First-principles data

crystal	space group	system	theory	ionization energy [eV]
OsMg2H6	Fm-3m, cubic	(1 1 1) face, slab thickness = 15.3 Å	HSE06@PBE	5.98